At the HSE06 ΔSCF on r2SCAN+rVV10 geometries level, a surface As atom (bonded to 3 Ga, and to Ga of the adsorbate; 0.2 Å below the adsorbate-free surface's top heavy atom; one of 2 alike) beside reacted GaEt3 (split into C4H10Ga (on As) and C2H5 (on Ga)) on bare (110) face of GaAs (coverage 0.74 per nm²) (remark: its lab check passed, but had no case like this; other products may be lower) shows a binding energy offset of the arsenic 3d5/2 photoemission peak from the substrate's own peak of -0.02 eV.